Calculated properties

r2SCAN+rVV10 run on orthorhombic Ba3Sr4O7 [Immm, orthorhombic] finished: formation energy from the elements = -2.92 eV atom⁻¹
r2SCAN+rVV10 run on CsZr2I9 [P2/c] finished: formation energy from the elements = -1.21 eV atom⁻¹
DFT (r2SCAN) run on tetragonal Fe3Ni4 [I4/mmm, tetragonal] finished: formation energy from the elements = -0.05 eV atom⁻¹
r2SCAN+U run on triclinic Ca7Ni12MoO32 [P1, triclinic] finished: formation energy from the elements = -1.58 eV atom⁻¹
DFT (r2SCAN) run on orthorhombic LaRuGa2 [Pnma, orthorhombic] finished: formation energy from the elements = -0.64 eV atom⁻¹
DFT (r2SCAN) run on monoclinic Ta2V2C3 [C2/m, monoclinic] finished: formation energy from the elements = -0.68 eV atom⁻¹
DFT (r2SCAN) run on orthorhombic Y6Ir5 [Immm, orthorhombic] finished: formation energy from the elements = -0.85 eV atom⁻¹
DFT (r2SCAN) run on orthorhombic Y5Pd2Te2 [Cmce, orthorhombic] finished: formation energy from the elements = -1.10 eV atom⁻¹